Compound & System & Method & Remark & Result \\
\hline
MoO(CH$_3$)Cl$_2$* → Mo(CH$_3$)Cl$_2$* + O* on Mo(110) & - & harmonic transition-state theory on rev-vdW-DF2 & this method missed its lab check on barriers; a bond is so stretched that an adsorbate may be little more than its pieces; an earlier saddle may be higher; further bonds break past the saddle & log₁₀ of the forward rate constant k$_f$ (s⁻¹) at 200 °C 11.8; log₁₀ of the forward rate constant k$_f$ (s⁻¹) at 300 °C 12.0; log₁₀ of the forward rate constant k$_f$ (s⁻¹) at 400 °C 12.2 \\
CH$_2$CC* → CHCC* + H* on Ru(10$\bar{1}$1) & - & harmonic transition-state theory on RPBE//rev-vdW-DF2 & - & log₁₀ of the forward rate constant k$_f$ (s⁻¹) at 200 °C 8.2; log₁₀ of the forward rate constant k$_f$ (s⁻¹) at 300 °C 9.1; log₁₀ of the forward rate constant k$_f$ (s⁻¹) at 400 °C 9.7; base-10 logarithm of the per-site reverse rate constant in s⁻¹ at 300 °C and unit coverages 6.7 \\
O-O bond scission in adsorbed O$_2$ to give 2 O* on Ir(111) precovered by 5.8 O nm⁻² & lateral cell area: 1.03 nm² & harmonic transition-state theory on RPBE//rev-vdW-DF2 & - & log₁₀ of the forward rate constant k$_f$ (s⁻¹) at 200 °C 10.2; log₁₀ of the forward rate constant k$_f$ (s⁻¹) at 300 °C 10.7; log₁₀ of the forward rate constant k$_f$ (s⁻¹) at 400 °C 11.1; base-10 logarithm of the per-site reverse rate constant in s⁻¹ at 300 °C and unit coverages -2.2 \\